TiSi (space group Pnma, no. 62), C in an interstitial position; RPBE + defect scattering theory (remark: not checked against measurements; only the initial slope, as a whole at.% may add far less; another form has nearly the same energy); orientationally averaged specific residual resistivity (dilute limit) 33.1 μΩ cm per at.%